DFT results

At the PBEsol ΔSCF on r2SCAN+rVV10 geometries level, a surface Hf atom (bonded to 6 O, and to O of the adsorbate; 3.0 Å below the adsorbate-free surface's top heavy atom) beside intact adsorbed SiMe3(OH) on amorphous HfO2 with 6.7 OH groups/nm² (adsorbed at an areal density of 0.84/nm²) (remark: its lab check passed, but had no case like this; one small patch, and a learned potential made the glass; less sure for a transition metal in a compound) shows a Hf 4f7/2 core-level shift with respect to the substrate line of 0.40 eV.